Crystal, System, Method, Remark, "Energy of reaction, from isolated reactants to product [eV]"
otherwise H-passivated Ge(001)-2×1 surface, "reaction SiH2Cl2(g) → SiH2Cl* + Cl* (dissociative adsorption; SiH2Cl goes to the Ge atom and Cl to the B atom) at the two atoms of one dimer (bare Ge and bare B), 2.56 nm² simulation cell", RPBE//r²SCAN+rVV10, not checked against measurements; its electronic state is in doubt, -0.67